Calculated properties

1. cubic Au1 Sn1 Zr6 (space group Pm-3), tin-site cadmium (Cd(Sn)), sublattice concentration 1/4: GGA-PBEsol density of states within about 0.4 eV of the Fermi level 0.864 states/eV per atom
2. tetragonal Al4 Ir5 Ta1 (space group P4/mmm), tantalum-site titanium (Ti(Ta)), sublattice concentration 1/4: r²SCAN (remark: doubtful) density of states within about 0.4 eV of the Fermi level 0.211 states/eV per atom
3. tetragonal ordered Ta0.5Nb0.5WRu2Co4 (space group I4mm): rMS-RPBEl density of states within about 0.4 eV of the Fermi level 0.736 states/eV per atom
4. LaPdNi3B (space group P6/mmm), neutral Pd-on-La antisite (18-fold site), 36-atom cell: HSE12 density of states within about 0.4 eV of the Fermi level 0.201 states/eV per atom
5. monoclinic Ca3 Pt7 Zn2 (space group C2/m), zinc-site silver (Ag(Zn)), sublattice concentration 1/6: r²SCAN density of states within about 0.4 eV of the Fermi level 0.480 states/eV per atom
6. tetragonal Au1 Ni8 (space group I4/mmm), neutral gold antisite on the nickel site (Au(Ni)) (next to 2 Au and 10 Ni), 27-site supercell: AM05 density of states within about 0.4 eV of the Fermi level 1.527 states/eV per atom, spin polarisation near the Fermi level -60.19 %, net spin moment of the cell 12.58 μB, largest spin moment on one atom 0.589 μB
7. hexagonal Hf5 Ir3 (space group P63/mcm), hafnium-site zirconium (Zr(Hf)) (8-fold site), sublattice concentration 1/20: HSE06 density of states within about 0.4 eV of the Fermi level 0.696 states/eV per atom
8. Sc3Pd2NiSn3 (space group P-62m), neutral Sn-on-Pd antisite, 27-atom cell: GGA-PBEsol density of states within about 0.4 eV of the Fermi level 0.480 states/eV per atom
9. 4Hc-TaSe2, selenium-site germanium (Ge(Se)) (site 2 of 4), Ge doping level: 12.5%: r2SCAN+rVV10 density of states within about 0.4 eV of the Fermi level 0.597 states/eV per atom
10. tetragonal Ge2 Ru2 Sc1 (space group I4/mmm), neutral vacancy on the ruthenium sublattice (V(Ru)), 25-site supercell: GGA-PBEsol density of states within about 0.4 eV of the Fermi level 0.652 states/eV per atom
11. hexagonal Cu1 Ga1 N2 Ti4 (space group P-6m2): HSE06 density of states within about 0.4 eV of the Fermi level 0.356 states/eV per atom
12. La6Sn2NO (space group Fm-3m), Al substituting for Sn, 1 in 8: vdW-DF density of states within about 0.4 eV of the Fermi level 0.762 states/eV per atom
13. Sn3Ge3Si8 (space group R3m): GGA-PBEsol density of states within about 0.4 eV of the Fermi level 0.076 states/eV per atom
14. triclinic ordered PtSe1.4S0.2Te0.4 (space group P-1), distant dopant pair: r2SCAN+D3(BJ) density of states within about 0.4 eV of the Fermi level 0.236 states/eV per atom, interaction energy of the pair (negative for attraction) -0.009 eV
15. hexagonal Au2 Mg1 Y1 (space group P63/mmc), magnesium-site lead (Pb(Mg)), sublattice concentration 1/8: SCAN+rVV10 density of states within about 0.4 eV of the Fermi level 0.472 states/eV per atom
16. orthorhombic Ba2 Cu1 Ga7 (space group Cmm2): r²SCAN (remark: doubtful) density of states within about 0.4 eV of the Fermi level 0.329 states/eV per atom